wurtzite boron phosphide, uniaxial [0001] strain of -3.6% / GGA-PBEsol / static dielectric constant 9.5 [observed: unstrained BP (cubic, F-43m): static permittivity = 11 (298 K)]
Lu2HfZrN2O4 in C2 / GGA-PBEsol / static dielectric constant 37.3